Computed values

We ran HSE on trigonal Ca2K2O7Si2 [P-31m] and found that its computed E_g^dir is 6.81 eV and its computed band-gap energy (incl. SOC) is 6.61 eV. We ran r2SCAN+rVV10 on tetragonal AgGeMg2Te4 [I-42m] and found that its number of electrons in occupied 4d states per Ag atom is 9.9, its Ag 4d-band center vs. E_F (occupied states) is -4.40 eV, its number of electrons in occupied 4s states per Ge atom is 1.7, its Ge 4s-band center vs. E_F (occupied states) is -8.51 eV, its number of electrons in occupied 4p states per Ge atom is 2.2 and its number of electrons in occupied 5s states per Te atom is 1.8. When hexagonal intermetallic ZrAu3Al2 [P6_3/mmc] is calculated with r²SCAN, the ρλ product along the least favorable axis is 26.9 ×10⁻¹⁶ Ω m². When tetragonal intermetallic Nb2Ni2Pd [P4/mbm] is calculated with r²SCAN, the real part ε_1 of the complex permittivity for 633 nm light is 11 and the imaginary part of the dielectric constant at a wavelength of 633 nm is 22.